## CuPtS2 [P-3m1]
PBE results
calculated electronic band gap: 0.00 eV

## Ga₃P₂As [P3m1, trigonal], ε_biax = -1.6% in the (0001) plane
PBE+D3 results
calculated electronic band gap: 1.30 eV